DFT (PBEsol) gives the strontium lanthanum palladium arsenide SrLa3Pd4As4 in C2/m an enthalpy of formation of -1.2 eV per atom.
EAM (force field) gives a (10-10)-oriented surface of ZrCuAl intermetallic in P-62m (17.0 Å thick layer) an E_surf of 1.9 J m⁻².